Simulation summary

HSE06 hybrid DFT predicts that the (Hf_Al–Zn_Al) defect complex in aluminium nitride (AlN) (charge -1, spin 1/2, about Cs symmetry, nucleus: N with 4 Al at 1.87 to 1.90 Å, 3.66 Å from the atom with the most spin, mean of 2 alike) has a ¹⁴N A-tensor eigenvalue of smallest magnitude of 12.9 MHz, a nitrogen-14 hyperfine interaction tensor eigenvalue with the middle absolute value of 13.0 MHz, a ¹⁴N HFC tensor principal value of greatest magnitude of 16.0 MHz and a core-polarization contribution to the ¹⁴N isotropic hyperfine coupling constant of -0.58 MHz.
HSE06 ΔSCF on r2SCAN+rVV10 geometries gives an N atom (in C9H17HfN2; bonded to 2 C and Hf; N-C 1.41 to 1.44 Å, N-Hf 2.12 Å) of reacted HfCp(NMe2)3 (split into C9H17HfN2 (on O) and C2H6N (on Sn)) on bare rutile SnO2(110) (coverage 0.78 per nm²) (remark: not checked against measurements; other products may be lower) a core-level N 1s binding-energy shift relative to N bonded to 2 C and Hf in gaseous HfCp(NMe2)3, a mean over 3 such atoms of 1.02 eV.
PBEsol ΔSCF on r2SCAN+rVV10 geometries predicts that a surface Si atom (bonded to 2 Si and 4 Ti, and to Ti of the adsorbate; 0.1 Å below the adsorbate-free surface's top heavy atom) beside reacted Ti(NEtMe)4 (split into C9H24N3Ti (on Si and Ti) and C3H8N (on Ti)) on bare C54-TiSi2(001) (coverage 0.64 per nm²) (remark: its lab check passed, but had no case like this; the thin slab distorts; the surface is metastable, as it has a lower form; other products may be lower) has a BE(Si 2p3/2) relative to the Fermi edge with single-line experimental calibration of 99.15 eV and a XPS chemical shift of Si 2p3/2 from the substrate component of -0.01 eV.
RPBE//rev-vdW-DF2 predicts that the surface reaction N2H4* → NH2NH* + H* over Ir(211) in the presence of 1.6 adsorbed acac groups per nm² (1.82 nm² cell, acac: acetylacetonate) (remark: not checked against measurements; the layer rearranges into a higher form than its reference, and a lower one may exist; the layer has a lower arrangement that the search missed; the search may have missed a lower arrangement of the layer) has a ΔrE for separately adsorbed species of -0.36 eV.
PBE0-D3(BJ)/SMD//B3LYP-D4 gives the wet-etch step in which HF and H3O⁺ in water jointly break the Si-N bond of the SiCN cluster model Si(NH2)3-N(CH3)SiH3 (3 additional explicit water molecules, 1 M preassociated etchant, associative pathway) (remark: this method missed its lab check; in ωB97M-V/SMD it lies below a neighboring minimum, so is no barrier from that side) a free energy ΔG at 25 °C of transition state 5 (transfer of hydrogen) relative to the free reactants of -121.8 kJ mol⁻¹.
r2SCAN ΔSCF predicts that a Ga atom (with a share of the trapped electrons; neighbours O at 1.83, 1.91 and 1.91 Å; nearest metal Ga at 2.52 Å; 1.5 Å from the defect) at an O vacancy with one H 2.8 Å away (charge -1; as H on metal; the missing O was bonded to 3 Ga; the metals nearest to the vacant site are Ga at 1.5 Å, Ga at 1.6 Å, Ga at 2.5 Å, Zn at 3.3 Å and Zn at 3.7 Å) in amorphous oxide of Ga and Zn in the atomic ratio 1:2 (remark: not checked against measurements; a learned potential made the glass; metals trap two of the electrons, and in HSE06 such forms are almost never as stable as charge +1; without the cell's charged background, about 0.2 eV higher per unit of positive charge) has a Ga 2p chemical shift in binding energy, referenced to the average of all Ga sites in the defect-free film of -0.32 eV.
B3LYP-D4/C-PCM with no outer waters predicts that the neutral complex [Ru(CH2N5)(OH)(H2O)4] in water (octahedral, singlet, ligand bound by 1 ring N; ligand, in any protonation state: 5-aminotetrazolate) has an O–H bond length of the H with the most positive partial charge of 0.971 Å, a vibrational zero-point energy of 437.4 kJ mol⁻¹ and a number of atoms directly bonded to the ruthenium atom of 6.
transition-state theory on r2SCAN+rVV10 predicts that a single iridium adatom on platinum (111) subjected to 3% in-plane biaxial compression (remark: not checked against measurements) has an adatom hop rate per path along the easy diffusion direction at 25 °C of 1.3e+09 s⁻¹, an adatom hop rate per path along the easy diffusion direction at 100 °C of 5.2e+09 s⁻¹, an adatom hop rate per path along the easy diffusion direction at 250 °C of 2.5e+10 s⁻¹ and an adatom hop rate per path along the easy diffusion direction at 400 °C of 6.1e+10 s⁻¹.
LAK on r2SCAN geometries predicts that a Ga atom (bonded to 4 O; 3.56 Å from the defect) at an O vacancy holding one H (charge +1; as H on metal; the missing O was bonded to 3 Ga; nearest metals Ga at 1.8 Å, Ga at 2.1 Å, Ga at 2.4 Å, Ga at 3.2 Å and Ga at 3.5 Å) in Ga2O3 (amorphous) (remark: such values missed their lab check; a learned potential made the glass) has a C_Q (e²qQ/h) of ⁷¹Ga of 16.6 MHz.
r2SCAN ΔSCF on r2SCAN+rVV10 geometries gives a surface Zr atom (bonded to 6 O, and to N of the adsorbate; 1.0 Å below the adsorbate-free surface's top heavy atom) beside the adsorbed product of the step O-H* + Ta(NtBu)(NEt2)3 → O-Ta(NtBu)(NEt2)2* + HNEt2 on hydroxylated monoclinic ZrO2(001), with 7.5 bridging OH per nm² (coverage 0.93 per nm²) (remark: its lab check passed, but had no case like this; its calibration, in a metal, may not carry over; the product may have lower forms; less sure for a transition metal in a compound) a BE(Zr 3d5/2) relative to E_vac of the surface prior to adsorption (single-line experimental calibration) of 186.48 eV.
PBEsol ΔSCF on r2SCAN+rVV10 geometries predicts that a surface Ti atom (bonded to 5 N, and to N of the adsorbate; 0.1 Å above the adsorbate-free surface's top heavy atom; one of 4 alike) beside the adsorbed product of the step Hf(NMe2)3* → Hf(NMe2)2* + NMe2* (earlier: Hf(NMe2)4 dissociates at its bond to NMe2) on bare, unpassivated (100) TiN (adsorbate coverage of 0.86 per nm²) (remark: its lab check passed, but had no case like this; the program warned about the relaxation's electronic state; the product may have lower forms) has a XPS chemical shift of Ti 2p3/2 from the substrate component of 0.09 eV.
RPBE//r2SCAN+rVV10 predicts that the reaction 1/2 S2(g) → S(surface) on S/Rh(111) with 5.4 S atoms nm⁻² adsorbed on the originally clean surface (periodic surface cell, 0.75 nm² in area) (remark: r2SCAN+rVV10 missed its lab check; r2SCAN+rVV10's magnetism here may be an artefact) has an average ΔE of reaction over the coverage range from zero to the present coverage of -2.46 eV and an average reaction energy from 4.0 per nm² to this coverage of -2.28 eV.
PBEsol ΔSCF on HSE06 geometries gives a Si atom (bonded to 1 O at 1.61 Å, 2 N at 1.74 to 1.76 Å and 1 Cl at 2.04 Å; bonded to the added Cl; 1.8 Å into the amorphous Si4O5N2 from the interface) at a Si dangling bond (backed by two N and one O) with added Cl (charge 0; 2.3 Å into the amorphous Si4O5N2 from the interface) in a stack of Si4O5N2 on Si(001) (remark: atoms' shifts narrowly missed their lab check; one small model of the interface; the frozen core made Si's shifts 12% too large in test molecules) an EB(Si 2p, with defect) − EB(Si 2p, same atom without defect) of 0.68 eV, a contribution of initial-state effects to the silicon 2p XPS shift compared with the same atom without the defect of 0.76 eV and a ΔEB^final(Si 2p), screening term only, vs. the same atom without the defect of -0.08 eV.
r2SCAN+rVV10 on r2SCAN geometries gives interstitial Rh in amorphous SrTiO3 (midgap Fermi level) (remark: not checked against measurements; a learned potential made the glass) a thermodynamically stable charge state of 1 e.
HSE06 hybrid DFT predicts that Pt on Mo's site in 2H-MoTe2 (P63/mmc) (remark: spin-orbit coupling matters here, and is left out; less sure for a partly filled d or f shell) has a charge-state transition level (0/+1) referenced to the VBM of 0.18 eV and a charge-state transition level (0/+1) under the CBM of 1.03 eV.
optB88-vdW//rev-vdW-DF2 predicts that the reaction SiH3Cl* → SiH2Cl* + H* on Ru/Si-terminated CsCl-type RuSi(110) precovered with 2.1 tmm per nm² (0.97 nm² cell, tmm: trimethylenemethane) (remark: not checked against measurements; it may split as it lands) has a ΔrE for separately adsorbed species of -0.19 eV.
r2SCAN meta-GGA gives Al on Sc's site next to Zr on Sc's site in cubic Sc2O3 (Ia-3) (charge -1, on the Sc site with 6 O at 2.12 Å and the Sc site with 6 O at 2.08 to 2.16 Å) (remark: such values missed their lab check, which had only other elements) an initial-state Sc 2p BE shift vs. pristine bulk (one atom, 5.5 Å from defect center) of -0.34 eV.
r2SCAN+rVV10 gives the etch step (*Si)2(*SiF)SiF + HF(g) → (*Si)2SiF2 + *SiHF (HF breaking the Si-Si dimer bond) on Si(100)-(2×1):F with one F on each dimer atom (periodic surface cell, 1.18 nm² in area) (remark: not checked against measurements) an adsorption energy E_ads prior to reaction, with negative values for exothermic adsorption of -0.42 eV.
LAK on r2SCAN geometries gives an O atom (bonded to 2 In and 2 Zn; 3.44 Å from the defect) at interstitial H (charge -1; as H on metal; nearest metals In at 1.7 Å, Ga at 2.5 Å, Ga at 3.1 Å, Ga at 3.1 Å and In at 3.2 Å) in amorphous In-Ga-Zn oxide (In:Ga:Zn = 1:2:1) (remark: such values missed their lab check; a learned potential made the glass; usually not the lowest form at this charge) a ¹⁷O quadrupolar coupling constant C_Q of 1.59 MHz.
HSE06 on r2SCAN geometries predicts that an O atom (bonded to 3 Ga at 1.85 to 1.89 Å) in amorphous oxide of In and Ga in the atomic ratio 1:5 (defect-free, melt-quenched sample 6) (remark: such values missed their lab check; a learned potential made the glass) has a ¹⁷O quadrupolar coupling constant C_Q of 6.75 MHz.
r2SCAN meta-GGA predicts that a C vacancy near the interface of SiO2 on the polar faces of 4H-SiC (model 3) (depth 0.7 Å in 4H-SiC from interface 2, C-face (000-1) 4H-SiC/SiO2, 4-fold Si-coordinated site) (remark: one site in one model; one charge is only metastable; the defect moves or rebonds away from this site; includes a wider rearrangement of the stack; the same calculation in HSE06 missed its lab check) has a +1/0 trap level above the valence band edge of 4H-SiC of -1.20 eV, a 0/-1 trap level above the valence band edge of 4H-SiC of 4.95 eV and a 0/-2 trap level above the valence band edge of 4H-SiC of 3.79 eV.
r2SCAN+rVV10//rev-vdW-DF2 predicts that the surface reaction CH3CH(CH3)OH* → CH3CH(CH2)OH* + H* over Ru(0001) in the presence of 2.5 adsorbed acac groups per nm² (1.59 nm² cell, acac: acetylacetonate) (remark: the same calculation in rev-vdW-DF2 missed its lab check on clean surfaces' barriers) has a barrier height from the adsorbed reactant to the transition state of 0.80 eV.
r2SCAN-D4/SMD//B3LYP-D4 gives Sn-N scission by HF2⁻ at an oxidized Sn nitride surface (aqueous, cluster model SnF3-NHSn(OH)3) (3 additional explicit H₂O, etchant at 1 mol L⁻¹, path starting with binding of the new group at the metal center) (remark: this method missed its lab check; includes the metal's uptake of water; the metal may hold too few waters; forms with a further bridge, which can be much lower, were left out) a Gibbs free energy of the product complex relative to the separated reactants at 25 °C of -272.3 kJ mol⁻¹.
optB88-vdW//rev-vdW-DF2 gives the reaction MoO2(acac)2* + O* → MoO2(acac)* + CH3C(O)2CHC(CH3)O* on Mo(321) (acac: acetylacetonate) (remark: this method puts whole depositions too far uphill) a ΔrE for separately adsorbed species of -0.55 eV.